Calculated properties

a shorted capacitor of wurtzite Al0.67Sc0.33N (0001) between Mo(110) electrodes, 8 cation planes thick, ordered alloy with zigzag chains of the rarer cation, bcc Mo strained to fit the film, abrupt single-domain model, with Hf in place of all the outermost cations at its top interface, at the bottom electrode by r²SCAN+rVV10 (remark: this method missed its lab check; includes any change in the interface's bonding) → change in electron Schottky barrier height on polarization reversal (P away from minus toward the electrode) -0.54 eV, effective screening length λ<sub>eff</sub> -0.022 angstrom
ferroelectric Pca2_1 ZrO<sub>2</sub>(111) film sandwiched between Ru(0001) electrodes under short-circuit conditions, 6 cation planes thick, hcp Ru strained to fit the film, abrupt single-domain model, polarization counted from cubic fluorite, with 1/2 N added for each outermost cation at its top interface, at the top electrode by TASK on r²SCAN+rVV10 geometries (remark: the same calculation in r2SCAN+rVV10 missed its lab check; includes any change in the interface's bonding) → change in electron Schottky barrier height on polarization reversal (P away from minus toward the electrode) -0.12 eV
ferroelectric Pca2_1 ZrO<sub>2</sub>(001) film sandwiched between N-terminated WN(0001) electrodes under short-circuit conditions, 8 cation planes thick, NiAs-type WN strained to fit the film, abrupt single-domain model, polarization counted from cubic fluorite by RPBE on r²SCAN+rVV10 geometries (remark: the same calculation in r2SCAN+rVV10 missed its lab check; the electrode is strained by up to 6.8%; an electrode reconstructed; includes any change in the interface's bonding) → change in electron Schottky barrier height on polarization reversal (P away from minus toward the electrode) -2.01 eV
ferroelectric Pca2_1 Hf<sub>0.5</sub>Zr<sub>0.5</sub>O<sub>2</sub>(001) film sandwiched between Mo(110) electrodes under short-circuit conditions, 8 cation planes thick, ordered alloy, bcc Mo strained to fit the film, abrupt single-domain model, polarization counted from cubic fluorite, with 1/6 O removed for each outermost cation at its top interface, at the top electrode by PBEsol on r²SCAN+rVV10 geometries (remark: the same calculation in r2SCAN+rVV10 missed its lab check; includes any change in the interface's bonding) → change in electron Schottky barrier height on polarization reversal (P away from minus toward the electrode) 0.00 eV
a shorted capacitor of polar (Pca21) ZrO2 (111) between Au(111) electrodes, 6 cation planes thick, fcc Au strained to fit the film, abrupt single-domain model, polarization counted from cubic fluorite by PBEsol with a finer k-mesh on r²SCAN+rVV10 geometries (remark: the same calculation in r2SCAN+rVV10 missed its lab check; the electrode is strained by up to 6.8%; an electrode reconstructed; includes any change in the interface's bonding) → change in electron Schottky barrier height on polarization reversal (P away from minus toward the electrode) 0.29 eV
wurtzite-phase Al<sub>0.67</sub>Sc<sub>0.33</sub>N (0001) layer between two grounded Ti-terminated TiN (111) contacts, 8 cation planes thick, ordered alloy with zigzag chains of the rarer cation, rock-salt TiN strained to fit the film, abrupt single-domain model, with Nb in place of the metal of the electrode's first plane at its top interface, at the top electrode by PBEsol on r²SCAN+rVV10 geometries (remark: the same calculation in r2SCAN+rVV10 missed its lab check; the electrode is strained by up to 5.6%; includes any change in the interface's bonding) → change in electron Schottky barrier height on polarization reversal (P away from minus toward the electrode) -0.85 eV
shorted PbTiO<sub>3</sub>-based FeCAP (P4mm phase, (001) orientation) with Pt(001) electrodes, 17 cation planes thick, ending in PbO, fcc Pt strained to fit the film, abrupt single-domain model, with Ba in place of all the outermost cations at its top interface, at the top electrode by RPBE on r²SCAN+rVV10 geometries (remark: the same calculation in r2SCAN+rVV10 missed its lab check; carriers spilled into the film in r2SCAN+rVV10, so barriers and fields reflect a pinned band edge, not the interface; includes any change in the interface's bonding) → change in electron Schottky barrier height on polarization reversal (P away from minus toward the electrode) 1.47 eV
ferroelectric Pca2_1 Hf<sub>0.5</sub>Zr<sub>0.5</sub>O<sub>2</sub>(111) film sandwiched between Ru(0001) electrodes under short-circuit conditions, 6 cation planes thick, ordered alloy, hcp Ru strained to fit the film, abrupt single-domain model, polarization counted from cubic fluorite, with Al in place of the metal of the electrode's first plane at its top interface, at the top electrode by RPBE on r²SCAN+rVV10 geometries (remark: the same calculation in r2SCAN+rVV10 missed its lab check; includes any change in the interface's bonding) → change in electron Schottky barrier height on polarization reversal (P away from minus toward the electrode) -0.20 eV